- free-standing ZrO$_2$ slab (parent phase: tetragonal P42/nmc, orientation: (101), cation layers: 6), indexed on a 3.6 × 3.6 × 5.2 Å cell, with 2 H2O taken up on each face, doped with 2 Al for Zr and 1 O vacancy per 45 Å² cell, dopants in the second cation layer: PBEsol on r²SCAN+rVV10 geometries (remark: not checked against measurements; includes a lasting rearrangement of the host) E$_{sol}$ (α-Al2O3 and m-ZrO$_2$ references) 0.710 eV per Al
- a-SiO$_2$ with 1.4 free OH/nm², ligand transfer O* + Hacnac → O-H* + acnac* (acnac = 4-iminopent-2-en-2-olate), which hands acnac to a top Si atom (originally bonded to 4 O), simulation cell with a 1.45 nm² cross-section parallel to the surface: r²SCAN+rVV10 (remark: not checked against measurements; a higher saddle may lie on the way; another Si also takes a fifth neighbour, which the equation doesn't show; one patch of a glass that a learned potential made; the barrier may be largely the molecule's release from another site; the site is in a strained three-membered ring; the surface is metastable, as it has a lower form) ΔE‡ relative to the adsorbed state 2.03 eV, ΔE$_{TS}$ (relative to the separated reactants) -0.27 eV, reverse activation barrier, E$_a$,rev 0.89 eV
- interstitial H near the interface of Hf0.5Zr0.5O2/SiO2 on Si(001), 1.3 Å into the amorphous SiO2 from interface 1, the upper (001) face of Si against SiO2, bonded to 1 Si at charge +1, bonded to 1 Si at charge -1, Fermi level at the VBM of Si, against H2 molecules: r²SCAN (remark: one site in one model; its rebonding leaves an atom further out short of a bond; not converged with the cell's size; not checked against measurements) E^f (q = +1) 0.88 eV
- tetragonal strontium titanium oxide, v$_{\mathrm{O}}$-Al$_{\mathrm{Ti}}$ complex, charge +2, spin 1/2, on the O site with 4 Sr and 2 Ti at a mean 2.49 Å, about C1 symmetry, nucleus: Sr with 11 O at 2.64 to 2.80 Å, 2.67 Å from the atom with the most spin: HSE (remark: some of the distortion may be the host's own; the isotropic part lacks core polarization) a$_{iso}$(⁸⁷Sr) 6.06 MHz, axial hyperfine constant b(⁸⁷Sr) (with A∥ = a + 2b) 0.43 MHz